LiZrPd2 intermetallic (#194) | PET-OMAD-S (machine-learned potential) | elastic constant C44 41.24 GPa | νH 0.343 | polycrystalline longitudinal sound velocity 4.701 km/s | polycrystalline shear wave velocity 2.298 km/s | Debye characteristic temperature from elastic data 303.6 K
Cd4Be3S6Se (#160) | PET-MAD-S 1.6 (machine-learned potential) | elastic constant C44 18.27 GPa | νH 0.344 | polycrystalline longitudinal sound velocity 4.765 km/s | polycrystalline shear wave velocity 2.321 km/s | Debye characteristic temperature from elastic data 282.1 K
thallium sulfide Tl2S (#164) | DFT-r2SCAN | elastic constant C44 9.60 GPa | νH 0.297 | polycrystalline longitudinal sound velocity 1.742 km/s | polycrystalline shear wave velocity 0.936 km/s | Debye characteristic temperature from elastic data 98.22 K
In2Al6As7Sb (P3m1) | PET-OMat-S (machine-learned potential) | elastic constant C44 27.46 GPa | νH 0.268 | empirical Vickers hardness estimate 4.732 GPa | polycrystalline longitudinal sound velocity 4.854 km/s | polycrystalline shear wave velocity 2.731 km/s | Debye characteristic temperature from elastic data 306.8 K
V5In4 (I4/mmm) | PET-OMat-S (machine-learned potential) | elastic constant C44 50.71 GPa | νH 0.372 | polycrystalline longitudinal sound velocity 4.469 km/s | polycrystalline shear wave velocity 2.017 km/s | Debye characteristic temperature from elastic data 261.6 K
Sr2CaAl7 intermetallic (#115) | MACE-MPA-0 (machine-learned potential) | elastic constant C44 23.53 GPa | νH 0.277 | polycrystalline longitudinal sound velocity 5.190 km/s | polycrystalline shear wave velocity 2.885 km/s | Debye characteristic temperature from elastic data 329.5 K
Zr2PdNi3Al2 intermetallic (#156) | EAM (force field) | elastic constant C44 29.27 GPa | νH 0.419 | polycrystalline longitudinal sound velocity 4.603 km/s | polycrystalline shear wave velocity 1.715 km/s | Debye characteristic temperature from elastic data 229.0 K
Ti2WCo6Ni3 intermetallic (#160) | EAM (force field) | elastic constant C44 36.78 GPa | νH 0.402 | polycrystalline longitudinal sound velocity 4.734 km/s | polycrystalline shear wave velocity 1.915 km/s | Debye characteristic temperature from elastic data 278.9 K